DFT results

## K2AmF6 (Immm)
DFT (r2SCAN) results
mean Bader basin volume (K): 18.7 Å³
mean Bader basin volume (Am): 15.1 Å³
mean Bader basin volume (F): 15.4 Å³